First-principles data

We ran PBEsol on B2 ScRu (Pm-3m) (at 8 GPa) and found that its density of states within about 0.2 eV of the Fermi energy is 0.859 states/eV per atom, its average vF is 5.443 10⁵ m/s and its melting temperature Tm is 2270 K. In the lab, ScRu (B2, Pm-3m) at ambient pressure shows a melting point of 2473 K.

We ran PBEsol on NbZrPb2O6 (P4/mmm, No. 123) and found that its density of states within about 0.2 eV of the Fermi energy is 0.357 states/eV per atom.

We ran LDA on BiCuAgPd (P3m1, No. 156) (in the PdAgCuIn lattice) and found that its density of states within about 0.2 eV of the Fermi energy is 0.332 states/eV per atom.

We ran WC+SOC on cubic TaC and found that its density of states within about 0.2 eV of the Fermi energy is 0.316 states/eV per atom and its average vF is 9.424 10⁵ m/s.

When Cr2WTaP4 (Amm2, No. 38) ([100]–[010] shear strain: +6.75%) is calculated with optB88-vdW, the density of states within about 0.2 eV of the Fermi energy is 0.444 states/eV per atom, the energy relative to the unstrained structure is 33.76 meV/atom and the shear stress component is 11.31 GPa.

When C11b AlCr2 (I4/mmm, No. 139) (uniaxial strain ∥ [110]: +1%) is calculated with PBE, the density of states within about 0.2 eV of the Fermi energy is 0.880 states/eV per atom, the average vF is 2.624 10⁵ m/s, the energy relative to the unstrained structure is 1.061 meV/atom and the uniaxial tensile stress (negative in compression) is 2.950 GPa.

When ZrNbBa2O6 (P4/mmm, No. 123) is calculated with PBE, the density of states within about 0.2 eV of the Fermi energy is 0.220 states/eV per atom.

We ran PBEsol on Mn4NiZn5 (Cmmm) (+3% biaxial strain in the (001) plane, other dimensions held) and found that its density of states within about 0.2 eV of the Fermi energy is 0.684 states/eV per atom, its spin polarization near the Fermi level is -26.99 %, its maximum local spin moment is 2.994 μ_B and its average in-plane stress (tensile positive) is 5.900 GPa.

When Al3Ag2Co (P3m1, No. 156) (uniaxial strain ∥ [1-100]: -3%) is calculated with PBE, the density of states within about 0.2 eV of the Fermi energy is 0.501 states/eV per atom, the spin polarization near the Fermi level is -19.12 %, the maximum local spin moment is 0.535 μ_B and the uniaxial tensile stress (negative in compression) is -2.631 GPa.

When CuAgIr (Imm2, No. 44) (3 GPa) is calculated with rSCAN, the density of states within about 0.2 eV of the Fermi energy is 0.631 states/eV per atom and the average vF is 5.118 10⁵ m/s.

We ran AM05 on B2 LaMg (Pm-3m, No. 221) and found that its density of states within about 0.2 eV of the Fermi energy is 0.994 states/eV per atom and its average vF is 3.683 10⁵ m/s.

We ran PBE on RuVSi (F-43m, No. 216) and found that its density of states within about 0.2 eV of the Fermi energy is 1.525 states/eV per atom and its average vF is 2.240 10⁵ m/s.

We ran PBEsol on Ru3Co2Ga5 (R-3m) (+3% biaxial strain in the (0001) plane, other dimensions held) (remark: doubtful) and found that its density of states within about 0.2 eV of the Fermi energy is 0.660 states/eV per atom.

When ZrHf4C2N3 (Imm2, No. 44) (under biaxial strain of -0.5% in the (001) plane) is calculated with vdW-DF-cx, the density of states within about 0.2 eV of the Fermi energy is 0.269 states/eV per atom.

We ran PBEsol on ordered Sn0.3Si0.7 (I-4m2, No. 119) (uniaxial [001] strain of +1.5%, laterally clamped) and found that its density of states within about 0.2 eV of the Fermi energy is 0.158 states/eV per atom, its energy relative to the unstrained structure is 1.888 meV/atom and its uniaxial tensile stress (negative in compression) is 1.673 GPa.

When Al4BaSi3 (P4/mmm, No. 123) is calculated with PBE, the density of states within about 0.2 eV of the Fermi energy is 0.388 states/eV per atom.